Calculated properties

1. C$_6$H$_8$AgIN$_2$ (space group No. 2), electron transport: r²SCAN + spin-orbit coupling maximum PF/τ at 300 K 6.5 ×10¹⁰ W/(m K² s), maximum PF/τ at 600 K 10 ×10¹⁰ W/(m K² s), maximum PF/τ at 900 K 11 ×10¹⁰ W/(m K² s)
2. Al2GeTe4 (space group I-4), holes: HSE06 + spin-orbit coupling maximum PF/τ at 300 K 18 ×10¹⁰ W/(m K² s), maximum PF/τ at 600 K 38 ×10¹⁰ W/(m K² s), maximum PF/τ at 900 K 54 ×10¹⁰ W/(m K² s)